Simulation summary

a-As8Ge44Se24Te24
functional: r2SCAN+rVV10
remark: a learned potential made the glass
harmonic specific heat at 500 K: 0.280 J/g·K
harmonic specific heat at 600 K: 0.282 J/g·K